Calculated properties

According to B3LYP-D4/C-PCM, transition state 1 in the aqueous-phase Al–P scission of the AlP model cluster AlCl2(H2O)-PH2 by H3PO4 (3 further explicit waters, etchant at 1 mol/L, a path on which the metal first binds the new group; at this point: H transfer) has an Al-P bond distance (bond to the leaving group) of 2.442 Å and an absolute value of the imaginary frequency of 953 cm-1.